Calculated properties

## Ru(0001)-(2×2) with 0.25 ML of O in hcp sites, surface Ru atom (bonded to O and 9 Ru, and to C of the adsorbate; 1.0 Å below the adsorbate-free surface's top heavy atom; one of 2 alike) beside reacted AlMe3 (split into C2H6Al (on O and Ru) and CH3 (on Ru)), at a coverage of 0.99/nm²
RPBE ΔSCF on r2SCAN+rVV10 geometries results
remark: its lab check passed, but had no case like this; other products may be lower
Ru 3d5/2 core-electron binding energy (CEBE) from E<sub>F</sub> on a scale anchored to one measured line: 280.09 eV
Ru 3d5/2 relative binding energy (substrate line set to zero): 0.10 eV

## pristine RuAl(110), surface Ru atom (bonded to H, 6 Al and 4 Ru, and to 2 C of the adsorbate; 0.2 Å above the adsorbate-free surface's top heavy atom) beside intact adsorbed acetylacetone (enol), at a coverage of 1.00/nm²
PBEsol ΔSCF on r2SCAN+rVV10 geometries results
remark: its lab check passed, but had no case like this; its calibration, in a metal, may not carry over
Ru 3d5/2 core-electron binding energy (CEBE) from E<sub>F</sub> on a scale anchored to one measured line: 278.92 eV